Relaxed structures from a DFT study of interstitial O near the interface of amorphous Al2O3 on amorphous In3GaZn2O8

They can include metastable forms and reference structures, such as a clean host or a free molecule. Learned potentials proposed many of the starting structures, and made any amorphous part.

A periodic cell (Al52Ga10In30O159Zn20, charge +1, net moment 1 μB), relaxed in r2SCAN:
271
Lattice="11 0 0 0 11 0 0 0 26.1985" pbc="T T T"
O 0.367 10.107 0.216
In 8.269 3.512 0.348
O 7.546 9.45 0.268
In 2.535 3.761 0.608
O 5.558 7.114 0.582
Zn 3.574 0.376 0.798
Zn 6.932 0.209 0.857
Ga 5.729 5.233 1.049
O 9.259 5.189 0.968
In 3.504 7.464 1.118
In 9.414 9.152 1.112
O 5.97 3.187 1.162
O 1.363 7.763 1.194
O 3.85 5.219 1.416
In 0.114 6.065 1.435
Zn 0.04 2.504 1.598
O 9.176 2.274 1.716
O 3.284 9.7 1.744
O 3.287 2.084 1.915
Zn 1.349 9.751 1.97
O 1.037 4.034 2.289
O 9.443 7.515 2.424
O 5.838 0.135 2.465
O 0.856 0.852 2.544
O 8.838 10.578 2.563
O 6.538 5.64 2.743
Zn 8.461 5.756 2.657
In 5.314 2.146 2.814
O 3.985 7.283 3.181
Zn 4.096 5.206 3.405
Ga 10.32 0.17 3.48
Ga 2.318 1.602 3.463
Zn 8.853 2.809 3.517
O 0.576 6.571 3.644
O 0.225 9.503 3.626
In 4.297 9.517 3.57
O 7.16 2.025 3.942
O 9.439 4.577 4.007
Ga 10.186 7.784 4.13
O 4.689 3.56 4.222
O 6.16 8.969 4.215
In 7.263 10.748 4.156
O 3.538 0.436 4.263
In 0.637 4.491 4.335
Zn 2.331 7.176 4.284
In 6.392 6.928 4.535
O 10.05 1.583 4.581
O 2.649 5.343 4.83
O 1.766 2.628 4.894
O 8.523 7.2 5.025
O 2.959 8.773 5.208
Zn 1.184 9.542 5.359
In 6.314 2.934 5.627
O 8.842 10.239 5.564
O 6.825 5.053 5.663
O 10.84 8.176 5.91
Zn 4.28 0.56 6.036
O 6.319 0.557 5.968
In 8.94 5.106 6.033
In 3.169 3.925 6.154
O 0.089 4.897 6.341
O 5.189 7.029 6.29
In 9.15 1.142 6.424
Zn 1.2 1.618 6.513
O 4.518 2.422 6.631
O 8.158 3.054 6.733
In 8.858 8.498 6.837
O 1.285 10.7 6.852
Zn 0.384 6.646 7.067
In 3.895 8.338 7.125
Zn 5.874 5.561 7.304
O 10.645 1.894 7.571
O 9.357 6.532 7.634
O 4.286 10.377 7.617
O 2.117 2.926 7.721
O 1.8 7.848 7.871
O 7.192 8.86 8.043
In 6.396 10.851 7.986
O 4.191 4.777 8.064
Ga 0.95 9.557 8.223
O 8.305 0.674 8.303
In 3.987 2.625 8.709
In 7.762 2.881 8.819
O 10.194 9.297 8.827
O 5.932 1.818 8.921
O 6.865 4.91 8.903
In 0.392 3.131 9.01
Zn 8.659 5.745 9.232
O 4.391 8.133 9.274
O 9.493 3.988 9.678
Zn 2.319 7.607 9.799
O 1.799 9.76 9.874
In 3.934 10.193 9.879
In 9.338 0.184 9.988
O 3.245 1.161 9.987
In 4.855 5.273 10.007
In 6.623 8.319 9.985
O 6.04 10.354 10.215
O 10.857 1.507 10.403
O 1.793 3.849 10.393
O 8.552 7.329 10.425
Ga 10.181 8.252 10.46
O 0.532 7.034 10.562
Zn 1.501 0.585 10.67
O 7.984 1.762 10.789
O 4.603 3.348 10.763
Zn 5.98 1.612 10.9
O 3.24 6.382 11.028
O 6.071 6.53 11.114
O 9.789 9.787 11.504
Ga 2.984 2.899 11.598
In 9.303 3.026 11.678
In 1.428 5.429 11.721
O 3.747 9.547 12.049
Zn 7.871 6.355 12.05
In 4.578 7.541 12.232
O 2.169 1.408 12.351
O 0.02 3.411 12.627
O 8.074 4.52 12.576
O 6.365 8.623 12.604
O 5.373 1.254 12.685
Zn 5.53 10.365 12.819
O 2.775 4.228 12.921
O 0.404 8.601 13.321
Ga 10.364 10.164 13.295
O 10.068 1.014 13.38
O 0.311 5.846 13.443
Ga 0.84 1.702 13.544
O 8.758 7.367 13.455
In 2.396 9.277 13.61
Al 10.448 7.258 13.935
O 3.539 7.421 13.975
Ga 5.903 2.087 14.197
O 5.718 3.941 14.183
Al 10.982 4.265 14.163
Zn 3.968 4.723 14.224
Al 7.608 4.212 14.262
O 1.192 10.893 14.434
O 7.731 2.411 14.469
In 7.324 8.538 14.503
O 6.359 10.384 14.675
O 0.927 2.952 14.9
O 9.343 9.889 14.858
O 9.463 4.486 15.027
In 9.072 1.071 15.343
O 7.287 5.61 15.418
O 3.067 9.383 15.634
O 1.789 7.241 15.747
O 10.084 7.228 15.706
O 1.389 5.981 15.809
Al 3.767 7.671 15.811
O 5.274 1.526 15.899
O 5.652 7.616 15.92
O 3.982 5.746 15.977
Al 8.958 5.879 16.035
Al 1.743 10.457 16.155
Al 9.765 8.898 16.315
Al 6.111 10.988 16.285
O 3.023 3.333 16.415
Al 5.766 5.792 16.42
Al 1.19 2.533 16.638
O 8.077 8.455 16.641
O 7.764 0.343 16.847
O 10.346 1.97 16.768
Al 2.505 4.935 16.783
O 1.992 1.002 16.886
O 0.28 9.646 16.927
Al 4.569 2.736 17.007
O 0.594 4.158 17.243
O 5.707 4.111 17.252
O 5.457 9.772 17.385
Al 9.78 3.49 17.528
Al 6.546 8.234 17.479
O 8.89 5.074 17.595
O 3.762 7.71 17.805
O 8.017 2.803 17.892
O 6.608 6.352 17.977
Al 7.244 4.379 18.153
O 2.583 10.163 18.274
Al 7.876 1.145 18.419
Al 4.083 9.338 18.39
O 4.201 1.866 18.473
O 2.52 5.274 18.48
Al 0.829 9.555 18.681
Al 2.513 0.999 18.755
O 1.419 2.464 18.845
Al 2.705 6.922 18.992
Al 1.072 4.298 19.131
O 1.288 7.909 19.136
O 6.443 0.508 19.232
O 6.807 8.501 19.243
O 10.157 3.405 19.318
O 10.142 9.032 19.296
O 9.306 0.807 19.407
O 0.005 5.679 19.525
O 0.767 0.132 19.594
Al 10.866 1.768 19.602
Al 7.187 6.777 19.705
O 7.473 4.678 19.904
Al 10.639 7.379 19.947
Al 5.029 1.44 20.016
Al 9.398 4.99 20.044
O 8.891 6.764 20.066
O 4.524 9.283 20.169
Al 6.368 9.919 20.343
Al 9.468 10.28 20.309
O 3.318 0.785 20.46
O 3.427 6.744 20.573
O 1.841 4.25 20.904
O 5.908 6.34 20.87
O 5.869 2.764 20.971
O 7.961 10.148 21.118
O 0.426 1.847 21.323
Al 6.091 4.584 21.321
Al 4.826 7.707 21.347
O 5.533 0.28 21.449
Al 0.941 0.134 21.505
O 2.029 9.748 21.567
Al 3.756 10.366 21.558
Al 2.931 5.447 21.653
O 0.128 7.381 21.66
O 9.757 4.648 21.75
O 10.394 10.358 21.785
O 6.183 8.714 21.989
Al 1.373 3.046 22.113
O 4.348 4.522 22.204
Al 6.441 1.616 22.303
Al 1.673 8.115 22.43
Al 0.126 5.725 22.59
O 3.629 8.3 22.592
O 8.124 2.144 22.672
Al 7.559 9.495 22.708
O 7.142 4.763 22.826
O 1.915 6.287 22.812
Al 8.7 3.868 22.921
O 2.765 2.358 23.003
O 0.676 4.034 23.332
O 3.941 10.859 23.365
O 0.998 0.369 23.473
Al 4.129 3.353 23.521
O 8.988 8.847 23.531
Al 10.455 9.97 23.49
O 7.029 0.011 23.632
O 5.565 2.322 23.701
Al 2.624 0.838 23.921
O 0.734 8.76 23.899
O 10.077 5.893 24.011
O 5.018 6.429 23.996
Al 6.544 5.718 24.224
Al 4.139 7.881 24.222
Al 8.415 1.322 24.266
Al 5.384 10.76 24.403
Al 9.293 7.345 24.511
O 9.801 0.289 24.603
O 9.268 3.384 24.558
O 5.394 9.05 24.825
Al 10.961 4.045 24.931
O 7.572 7.05 24.85
O 3.998 3.382 25.295
Al 0.481 0.686 25.394
O 2.819 8.039 25.362
O 2.302 0.733 25.605
Al 5.66 2.565 25.617
O 6.556 4.56 25.562
O 7.427 1.746 25.679
Al 1.023 8.422 25.667
O 0.368 2.437 25.834
Al 6.562 8.165 25.831
O 5.157 0.739 25.865
O 10.259 7.81 25.898
O 1.03 5.019 25.979

A periodic cell (Al52Ga10In30O159Zn20, charge +1, net moment 1 μB), relaxed in r2SCAN:
271
Lattice="11 0 0 0 11 0 0 0 26.1985" pbc="T T T"
O 7.551 9.494 0.236
O 0.343 10.081 0.205
In 8.243 3.533 0.409
In 2.564 3.746 0.644
O 5.548 7.179 0.622
Zn 3.614 0.335 0.765
Zn 6.953 0.255 0.806
O 9.234 5.191 1.017
Ga 5.736 5.287 1.048
O 5.99 3.198 1.148
In 3.469 7.459 1.098
In 9.403 9.117 1.069
O 1.318 7.744 1.155
O 3.86 5.222 1.419
In 0.096 6.038 1.413
Zn 0.052 2.424 1.622
O 9.185 2.237 1.708
O 3.276 9.675 1.734
O 3.299 2.03 1.91
Zn 1.34 9.722 1.957
O 1.047 3.976 2.269
O 5.856 0.112 2.422
O 9.445 7.503 2.401
O 0.863 0.791 2.563
O 8.854 10.521 2.572
Zn 8.462 5.737 2.72
In 5.339 2.123 2.782
O 6.529 5.634 2.757
O 3.933 7.258 3.167
Zn 4.107 5.174 3.419
Ga 10.327 0.097 3.504
Ga 2.344 1.538 3.467
Zn 8.868 2.718 3.532
O 0.56 6.507 3.613
O 0.241 9.44 3.635
In 4.277 9.45 3.565
O 7.159 1.962 3.944
O 9.432 4.496 4.014
Ga 10.189 7.737 4.111
In 7.26 10.694 4.136
O 4.697 3.511 4.205
O 6.14 8.923 4.228
O 3.539 0.358 4.278
In 0.635 4.43 4.311
Zn 2.303 7.112 4.277
O 10.033 1.492 4.62
In 6.397 6.878 4.564
O 2.642 5.279 4.828
O 1.758 2.566 4.883
O 8.53 7.114 4.999
O 2.926 8.708 5.217
Zn 1.164 9.489 5.378
In 6.302 2.872 5.624
O 8.824 10.151 5.576
O 6.841 4.982 5.685
O 10.829 8.089 5.904
Zn 4.312 0.489 6.038
O 6.346 0.49 5.993
In 8.944 4.982 6.058
In 3.12 3.863 6.185
O 0.09 4.827 6.311
O 5.139 6.903 6.261
In 9.12 1.027 6.476
Zn 1.145 1.571 6.502
O 4.507 2.359 6.62
O 8.108 2.94 6.77
In 8.855 8.388 6.816
O 1.172 10.639 6.878
Zn 0.368 6.549 7.064
In 3.846 8.219 7.095
Zn 5.838 5.451 7.313
O 10.589 1.943 7.518
O 4.299 10.272 7.607
O 2.097 2.81 7.732
O 9.334 6.418 7.668
O 1.746 7.746 7.875
O 7.141 8.73 7.946
In 6.421 10.748 7.999
O 4.136 4.694 8.064
Ga 0.876 9.448 8.215
O 8.334 0.539 8.414
In 3.971 2.514 8.692
O 10.125 9.15 8.826
In 7.758 2.745 8.864
O 6.784 4.823 8.94
O 5.921 1.674 8.96
In 0.342 2.976 9.089
Zn 8.624 5.552 9.25
O 4.349 7.96 9.186
O 9.417 3.816 9.736
Zn 2.203 7.5 9.827
In 6.505 8.043 9.796
O 1.778 9.622 9.836
In 3.907 10.073 9.793
O 3.224 1.05 9.996
In 4.727 5.226 10.026
In 9.227 0.035 10.21
O 6.046 10.071 10.239
Ga 10.075 8.001 10.332
O 10.819 1.3 10.409
O 1.758 3.694 10.406
O 8.426 7.133 10.441
O 0.45 6.858 10.589
Zn 1.468 0.409 10.66
O 4.575 3.266 10.709
O 7.933 1.665 10.92
Zn 5.942 1.804 10.968
O 3.139 6.319 11.059
O 5.926 6.49 11.187
Ga 2.953 2.719 11.553
O 9.683 9.404 11.562
In 1.375 5.291 11.822
In 9.218 2.947 11.902
O 3.745 9.469 11.925
Zn 7.739 6.362 12.161
O 2.106 1.23 12.337
In 4.434 7.447 12.348
Zn 5.641 10.274 12.303
O 10.749 4.092 12.517
O 5.321 1.099 12.627
O 7.871 4.509 12.649
O 2.843 4.059 12.812
O 6.263 8.53 12.782
O 10.04 1.423 13.313
Ga 9.953 8.866 13.319
O 0.721 8.438 13.545
Ga 0.85 1.45 13.63
In 2.543 9.62 13.609
O 8.684 7.348 13.709
O 0.989 5.705 13.997
O 3.308 7.596 14.026
O 5.488 3.593 14.205
Al 7.181 4.077 14.199
Al 0.047 4.265 14.23
Ga 5.908 1.693 14.258
Zn 3.728 4.304 14.408
O 7.675 2.38 14.45
In 7.109 8.768 14.619
O 1.325 10.97 14.615
O 1.017 2.9 14.743
O 9.366 9.924 14.736
Al 0.98 7.204 14.82
O 6.412 10.721 14.758
In 9.156 1.106 15.204
O 9.664 4.588 15.306
O 7.239 5.54 15.279
Al 8.973 6.265 15.256
O 10.358 7.46 15.601
O 3.128 9.441 15.712
O 4.072 5.792 15.834
Al 3.674 7.675 15.863
O 5.677 7.698 15.929
O 5.258 1.566 16.064
O 1.962 6.948 16.238
O 3.024 3.565 16.282
Al 9.821 9.043 16.266
Al 1.879 10.558 16.298
Al 5.78 5.862 16.351
Al 6.221 0.14 16.473
Al 1.286 2.664 16.527
O 10.439 2.095 16.645
O 8.097 8.588 16.569
Al 2.406 5.252 16.688
O 7.94 0.452 16.85
O 2.134 1.177 16.887
O 0.302 9.803 16.938
Al 4.52 2.881 16.987
O 0.706 4.367 17.02
Al 9.869 3.707 17.152
O 5.675 4.217 17.244
O 9.074 6.449 17.215
O 5.542 9.835 17.421
Al 6.584 8.277 17.489
O 8.08 3.035 17.715
O 8.995 5.253 17.823
O 6.669 6.392 17.946
O 3.883 7.769 17.857
Al 7.149 4.47 18.176
O 2.609 10.28 18.214
Al 7.973 1.38 18.348
Al 4.103 9.422 18.345
O 2.575 5.347 18.442
O 4.18 2.111 18.509
Al 2.546 1.169 18.74
Al 0.836 9.673 18.68
O 1.447 2.629 18.77
Al 2.708 7.007 18.948
O 6.481 0.726 19.091
O 10.217 3.565 19.084
Al 1.12 4.426 19.068
O 1.328 8.052 19.152
O 6.845 8.561 19.24
O 10.15 9.158 19.279
O 9.338 0.99 19.389
O 0.8 0.276 19.535
Al 10.896 1.938 19.506
O 0.068 5.817 19.458
Al 7.218 6.848 19.733
O 7.469 4.766 19.895
Al 9.46 5.069 19.937
Al 10.658 7.498 19.918
Al 5.072 1.609 19.981
O 8.925 6.837 20.069
O 4.535 9.406 20.127
Al 6.377 10.035 20.274
Al 9.476 10.436 20.255
O 3.336 0.926 20.424
O 3.418 6.84 20.551
O 1.839 4.361 20.892
O 5.912 6.437 20.873
O 5.905 2.884 20.986
O 7.962 10.276 21.045
O 0.44 1.97 21.249
O 5.579 0.411 21.343
Al 6.11 4.682 21.349
Al 4.815 7.816 21.302
Al 0.954 0.256 21.455
O 2.06 9.866 21.529
Al 3.782 10.518 21.48
O 9.847 4.653 21.614
Al 2.932 5.548 21.642
O 0.136 7.488 21.63
O 10.404 10.475 21.729
O 6.169 8.833 21.944
Al 1.365 3.151 22.086
O 4.349 4.624 22.211
Al 6.508 1.713 22.313
Al 1.685 8.208 22.388
Al 0.099 5.802 22.516
O 3.616 8.332 22.584
Al 7.547 9.627 22.639
O 8.166 2.333 22.691
O 7.171 4.896 22.836
O 1.875 6.355 22.801
O 2.753 2.46 23.003
Al 8.818 4.147 22.973
O 0.633 4.096 23.337
O 3.981 10.961 23.279
O 1.013 0.471 23.415
Al 10.434 10.042 23.42
O 6.999 0.118 23.544
Al 4.13 3.441 23.518
O 8.962 8.941 23.458
O 5.574 2.425 23.686
O 9.775 5.918 23.737
Al 2.647 0.9 23.871
O 0.73 8.856 23.859
O 4.974 6.459 24.078
Al 6.525 5.789 24.244
Al 4.11 7.926 24.214
Al 8.563 1.566 24.265
Al 5.398 10.818 24.348
Al 9.212 7.413 24.403
O 9.83 0.357 24.566
O 9.341 3.386 24.603
O 7.522 7.145 24.842
O 5.35 9.117 24.819
Al 0.072 3.864 24.968
O 3.992 3.405 25.301
O 2.782 8.053 25.345
Al 0.531 0.62 25.36
O 2.348 0.62 25.546
O 7.453 1.806 25.644
Al 5.672 2.598 25.588
O 6.572 4.63 25.582
Al 0.992 8.426 25.619
O 5.18 0.779 25.829
O 10.238 7.782 25.785
Al 6.515 8.234 25.831
O 0.467 2.346 25.862
O 1.01 4.972 25.972

A periodic cell (Al52Ga10In30O159Zn20, charge +1, net moment 1 μB), relaxed in r2SCAN:
271
Lattice="11 0 0 0 11 0 0 0 26.1985" pbc="T T T"
O 0.355 10.099 0.199
In 8.293 3.472 0.325
O 7.519 9.432 0.263
In 2.54 3.751 0.619
O 5.567 7.099 0.632
Zn 6.88 0.188 0.831
Zn 3.554 0.364 0.773
O 9.25 5.155 0.995
Ga 5.736 5.209 1.062
In 3.488 7.438 1.097
In 9.386 9.126 1.119
O 5.95 3.157 1.166
O 1.341 7.75 1.173
O 3.854 5.2 1.431
In 0.1 6.047 1.424
Zn 0.04 2.459 1.586
O 9.174 2.236 1.719
O 3.281 9.688 1.725
O 3.299 2.055 1.915
Zn 1.342 9.726 1.946
O 1.038 3.992 2.274
O 9.431 7.483 2.432
O 5.849 0.096 2.476
O 0.864 0.82 2.555
O 8.85 10.532 2.596
Zn 8.462 5.7 2.686
In 5.323 2.117 2.829
O 6.529 5.605 2.781
O 3.966 7.282 3.162
Zn 4.141 5.202 3.417
Ga 10.34 0.125 3.497
Ga 2.343 1.554 3.456
Zn 8.877 2.744 3.532
In 4.316 9.489 3.542
O 0.589 6.536 3.622
O 0.243 9.46 3.621
O 7.167 1.982 3.954
O 9.452 4.518 4.024
Ga 10.197 7.742 4.129
O 4.719 3.543 4.25
In 7.286 10.706 4.174
O 3.593 0.421 4.269
In 0.665 4.465 4.315
Zn 2.34 7.153 4.283
O 6.157 8.941 4.267
O 10.042 1.509 4.625
In 6.44 6.896 4.572
O 2.673 5.318 4.827
O 1.797 2.599 4.874
O 8.552 7.144 5.049
O 2.979 8.761 5.208
Zn 1.199 9.503 5.35
O 8.852 10.165 5.606
In 6.363 2.892 5.656
O 6.874 5.004 5.718
O 10.872 8.118 5.896
Zn 4.359 0.525 6.04
O 6.41 0.535 6.026
In 3.215 3.881 6.133
In 8.99 5.029 6.066
O 0.138 4.863 6.318
O 5.176 6.937 6.283
In 9.153 1.038 6.489
Zn 1.204 1.617 6.473
O 4.562 2.385 6.649
O 8.188 2.979 6.791
O 1.176 10.703 6.82
In 8.904 8.427 6.879
Zn 0.437 6.598 7.055
In 3.934 8.311 7.111
Zn 5.882 5.5 7.334
O 10.65 2.026 7.46
O 4.328 10.354 7.615
O 2.144 2.86 7.699
O 9.404 6.448 7.665
O 1.839 7.813 7.83
O 7.189 8.781 8.023
In 6.471 10.809 8.04
O 4.205 4.729 8.097
Ga 0.955 9.505 8.179
O 8.409 0.61 8.445
In 4.015 2.582 8.721
O 10.211 9.162 8.74
In 7.818 2.818 8.896
O 6.873 4.855 8.928
O 5.976 1.767 8.956
In 0.402 3.053 9.052
O 4.394 8.102 9.248
Zn 8.679 5.65 9.258
O 9.521 3.918 9.747
Zn 2.364 7.575 9.771
O 1.832 9.717 9.801
In 3.976 10.177 9.864
O 3.26 1.143 10.042
In 6.604 8.239 9.964
In 4.897 5.218 10.065
O 6.102 10.283 10.204
In 9.252 0.173 10.286
Ga 10.206 8.096 10.294
O 10.876 1.418 10.378
O 1.849 3.688 10.372
O 8.553 7.243 10.418
O 0.594 6.942 10.517
Zn 1.492 0.465 10.664
O 4.641 3.29 10.76
O 8 1.81 10.929
Zn 6.004 1.712 10.969
O 3.257 6.335 11.015
O 6.058 6.536 11.156
O 9.901 9.552 11.502
Ga 3.025 2.725 11.604
In 1.486 5.316 11.652
In 9.35 3.116 11.893
O 3.72 9.563 11.97
Zn 7.903 6.395 12.127
In 4.516 7.524 12.271
O 2.08 1.277 12.358
O 10.858 4.415 12.589
O 7.928 4.546 12.588
O 6.255 8.652 12.633
O 5.25 1.294 12.692
O 2.811 4.112 12.839
Zn 5.471 10.405 12.816
O 9.981 1.487 13.25
Ga 9.918 8.941 13.27
O 8.675 7.578 13.471
Ga 0.79 1.366 13.627
O 0.597 8.184 13.565
In 2.42 9.455 13.581
O 3.419 7.569 13.972
Ga 5.816 2.122 14.215
O 5.6 3.971 14.232
Al 0.066 4.27 14.325
Al 7.475 4.251 14.273
Zn 3.732 4.544 14.393
O 7.632 2.462 14.482
In 7.141 8.553 14.554
O 1.166 10.814 14.551
O 6.341 10.485 14.652
O 0.871 2.784 14.77
O 9.393 9.926 14.777
O 1.231 5.483 14.862
O 9.455 4.541 15.015
Al 0.681 7.122 14.971
In 9.058 1.095 15.182
O 7.236 5.695 15.38
O 3.277 9.63 15.559
O 10.135 7.284 15.829
Al 3.751 7.816 15.795
O 5.193 1.589 15.917
O 3.87 5.883 15.93
O 5.622 7.694 15.895
Al 8.931 5.954 15.976
O 1.873 7.783 16.113
O 2.953 3.498 16.234
Al 6.072 0.067 16.273
Al 9.72 9.002 16.313
Al 1.833 10.468 16.25
Al 5.659 5.859 16.383
Al 1.125 2.55 16.541
Al 2.204 5.107 16.627
O 8.04 8.505 16.616
O 10.286 2.006 16.703
O 7.763 0.396 16.776
O 2.018 1.094 16.856
Al 4.462 2.873 16.947
O 0.228 9.752 16.963
O 0.537 4.187 17.139
O 1.533 6.764 17.105
O 5.654 4.197 17.202
O 5.465 9.844 17.401
Al 9.719 3.533 17.458
O 8.85 5.136 17.547
Al 6.511 8.284 17.489
O 3.84 7.775 17.815
O 7.965 2.869 17.859
O 6.57 6.415 17.948
Al 7.2 4.458 18.096
O 2.547 10.213 18.182
Al 7.867 1.198 18.346
O 4.155 2.004 18.431
O 2.543 5.138 18.447
Al 4.062 9.394 18.377
Al 2.504 1.088 18.696
Al 0.783 9.595 18.692
O 1.354 2.483 18.815
Al 2.596 6.898 18.782
Al 1.085 4.296 19.092
O 6.429 0.581 19.194
O 10.122 3.449 19.26
O 1.314 8.033 19.321
O 6.792 8.545 19.252
O 10.087 9.056 19.273
O 9.273 0.842 19.38
O 0.025 5.712 19.522
O 0.737 0.153 19.607
Al 10.827 1.802 19.58
Al 7.171 6.807 19.683
Al 5.023 1.535 19.937
O 7.439 4.748 19.862
Al 10.628 7.421 19.917
Al 9.382 5.011 20.006
O 8.889 6.788 20.045
O 4.489 9.37 20.153
Al 6.343 9.984 20.316
Al 9.432 10.314 20.284
O 3.322 0.857 20.379
O 3.405 6.753 20.417
O 5.852 2.842 20.928
O 1.808 4.227 20.87
O 5.894 6.401 20.871
O 7.93 10.184 21.112
Al 4.75 7.752 21.239
O 0.376 1.869 21.316
Al 6.066 4.65 21.293
O 5.516 0.369 21.417
Al 0.899 0.158 21.497
Al 2.912 5.465 21.499
Al 3.761 10.493 21.499
O 2.058 9.828 21.601
O 9.72 4.644 21.725
O 0.066 7.412 21.663
O 10.373 10.342 21.764
O 6.098 8.77 21.963
Al 1.355 3.053 22.097
O 4.307 4.567 22.165
Al 6.389 1.713 22.257
Al 1.679 8.156 22.391
Al 0.076 5.705 22.562
O 3.582 8.189 22.573
O 8.085 2.131 22.693
O 1.846 6.289 22.658
Al 7.512 9.475 22.672
O 7.117 4.767 22.811
Al 8.674 3.86 22.919
O 2.755 2.368 22.982
O 0.664 4.045 23.319
O 3.93 10.863 23.332
O 0.964 0.397 23.469
Al 4.094 3.409 23.506
O 8.949 8.826 23.488
Al 10.415 9.946 23.465
O 5.539 2.375 23.679
O 6.998 10.952 23.654
Al 2.609 0.844 23.899
O 0.719 8.765 23.872
O 10.072 5.932 23.982
O 4.971 6.343 24.111
Al 8.316 1.195 24.235
Al 6.528 5.684 24.24
Al 4.108 7.816 24.202
Al 5.348 10.71 24.388
Al 9.257 7.348 24.494
O 9.76 0.251 24.581
O 9.261 3.466 24.559
O 7.543 7.035 24.844
O 5.344 9.005 24.823
Al 10.962 4.025 24.924
O 3.974 3.384 25.288
O 2.784 7.995 25.338
Al 0.457 0.669 25.358
O 2.286 0.729 25.583
Al 5.645 2.57 25.602
O 6.563 4.527 25.577
Al 0.996 8.414 25.646
O 7.409 1.727 25.661
O 5.14 0.722 25.835
O 0.33 2.411 25.817
Al 6.53 8.141 25.832
O 10.225 7.818 25.88
O 1.025 5 25.975
